Calculated properties

Crystal  Case  Method  Remark  Harmonic wave number of the lowest-energy mode in the band [cm⁻¹]  ω_harm (highest mode of the band) [cm⁻¹]
low-cristobalite SiO2(101) (single-silanol coverage: 4.9 nm⁻²)  band of the O-C stretch of CH3 bonded to O (mixed with the Si-O stretch of O bonded to C and Si; 3 modes per cell) at the reacting site after the step O-H* + Si(nPr)(OMe)3 → O-Si(OMe)3* + C3H8, 1.6 nm² per periodic cell  r²SCAN+rVV10  such values missed their lab check in r2SCAN+rVV10; the product may have lower forms  1087  1110